First-principles data

| crystal | symmetry | functional | incompressibility [GPa] |
|---|---|---|---|
| Mn3Fe5 | Cmm2 | MEAM (force field) | 160 |